Ag2In2SiSe6 (Cc): theory against experiment

Density. Calculations give 5.58 g/cm³ with r²SCAN+rVV10. Measurements give 5.5941 g/cm³ (monoclinic, calculated from X-ray cell).

Band gap. Calculations give 0.85 eV with r²SCAN+rVV10, 1.42 eV with HSE, 1.57 eV with G0W0 with spin-orbit coupling and 1.81 eV with DD-RSH-CAM with spin-orbit coupling. Experiment gives 1.72 eV (optical gap, single crystal, 200 K) and 1.68 eV (optical gap, single crystal, 300 K).